DFT results

interfacial O-vacancy–NH complex at the monoclinic HfO<sub>2</sub>(001)/amorphous SiO<sub>2</sub> interface, 0.7 Å inside the m-HfO<sub>2</sub> layer, measured from interface 1
functional: r²SCAN
remark: one site in one model; a metastable level in HSE06; the passivant doesn't stay bonded at the defect; the same calculation in HSE06 missed its lab check
E(-1/-2) − E<sub>v</sub>, m-HfO<sub>2</sub>: 3.82 eV